First-principles data

r²SCAN run on (11-20) Y2Ni12As7 surface (P-6), terminated by NiAs (out of Ni2As), with NiAs beneath finished: work function φ = 4.47 eV
r²SCAN run on (110) Ti3VC3 surface (Cmcm), V-terminated, with TiC2 beneath finished: work function φ = 2.92 eV
r²SCAN run on (20-1) FeNi surface (C2/m), Fe-terminated, with Ni beneath finished: work function φ = 4.10 eV
r²SCAN run on (0001) AlB2-type ytterbium diboride surface, Yb-terminated, with 2 B beneath finished: work function φ = 3.81 eV
r²SCAN run on La2NiRh2 (Cmce), (001) surface, ending in Ni over La finished: work function φ = 2.89 eV
r²SCAN+rVV10 run on Li4Ba3Bi4 (Immm), (011) surface, ending in LiBa over Bi finished: work function φ = 3.47 eV
r²SCAN run on (111) Mg3Ir3Si8 surface (F-43m), Mg-terminated, with 6 Si beneath finished: work function φ = 3.62 eV
r²SCAN run on (110) Cu2MnGaS4 surface (I-42m), MnGaS2-terminated, with Cu2S2 beneath finished: work function φ = 5.32 eV